rhombohedral HIrSSe (space group R3m) / GGA-PBEsol / electron band mass: 0.43 m_e
trigonal Pb2MgS2Se (space group P-3m1) / r²SCAN / electron band mass: 0.29 m_e
In4GaAl3As8 (space group I-4m2) / GGA-PBEsol / electron band mass: 0.03 m_e
tetragonal AlB4N5 (space group I-4) / TM / electron band mass: 0.41 m_e
monoclinic BaSn2O3 (space group C2/c) / TASK (remark: doubtful) / electron band mass: 0.57 m_e
tetragonal ordered K2RbAu2Br0.5Cl0.5 (space group I-4m2) / r2SCAN+D4 / electron band mass: 0.35 m_e
orthorhombic PSF3 (space group Pmn21) / r2SCAN+D3(BJ) / electron band mass: 0.62 m_e
Te4Sb3AsI4 (space group Cm) / r2SCAN+D3(BJ) / electron band mass: 0.30 m_e